Calculated properties

Crystal; Symmetry; Functional; Lowest zone-center optical phonon frequency (negative if imaginary) [cm⁻¹]
trigonal HgLiKF6; P312, no. 149; vdW-DF-cx; 56.03